DFT results

formula  symmetry  method  remark  result
BaCuP  P-6m2, hexagonal  r²SCAN  signs depend on the cell's orientation  e22 -0.28 C m⁻²
copper zinc silicon sulfide  Pmn2_1, orthorhombic  r²SCAN  signs depend on the cell's orientation  e15 -0.05 C m⁻²; e24 -0.06 C m⁻²; e31 -0.10 C m⁻²; e32 -0.13 C m⁻²; e33 0.21 C m⁻²
molybdenum ditelluride  P-6m2, hexagonal  r2SCAN+rVV10 and r2SCAN  signs depend on the cell's orientation  e22 0.30 C m⁻²
Zr2Ni2GaBi  I-42d  r²SCAN  signs depend on the cell's orientation  e14 -0.09 C m⁻²; e36 -0.03 C m⁻²
La3Au3Sb4  I-43d, cubic  r2SCAN+rVV10 and r2SCAN  signs depend on the cell's orientation  e14 -0.45 C m⁻²
CaAlAsO  P6_3mc, hexagonal  r²SCAN  signs depend on the cell's orientation  e15 0.47 C m⁻²; e31 0.48 C m⁻²; e33 -0.31 C m⁻²
Ag2In2SiS6  Cc, monoclinic  r²SCAN  signs depend on the cell's orientation  e31 0.01 C m⁻²; e32 0.06 C m⁻²; e33 -0.34 C m⁻²; e35 -0.14 C m⁻²
InGaTe3  Cc, monoclinic  r2SCAN+rVV10 and r2SCAN  signs depend on the cell's orientation  e11 -0.19 C m⁻²; e12 0.10 C m⁻²; e13 0.01 C m⁻²; e15 -0.10 C m⁻²; e24 0.06 C m⁻²; e26 0.08 C m⁻²
HgGeS  P3m1, trigonal  r2SCAN+rVV10 and r2SCAN  signs depend on the cell's orientation  e15 0.07 C m⁻²; e22 -0.31 C m⁻²; e31 -0.18 C m⁻²; e33 0.44 C m⁻²
potassium lanthanum tetraphosphate  P2_1, monoclinic  r²SCAN  signs depend on the cell's orientation  e14 0.12 C m⁻²; e16 -0.03 C m⁻²; e21 0.14 C m⁻²; e22 0.35 C m⁻²; e23 0.00 C m⁻²; e25 0.10 C m⁻²
Sr2La2MgTi3O12  P1, triclinic  r²SCAN  signs depend on the cell's orientation  e21 0.80 C m⁻²; e22 -1.18 C m⁻²; e23 -0.35 C m⁻²; e24 0.03 C m⁻²; e25 0.06 C m⁻²; e26 -2.47 C m⁻²
NiV3O8  P1, triclinic  r2SCAN+U and HSE06  signs depend on the cell's orientation  e21 0.64 C m⁻²; e22 0.28 C m⁻²; e23 -0.21 C m⁻²; e24 0.21 C m⁻²; e25 -0.11 C m⁻²; e26 -0.01 C m⁻²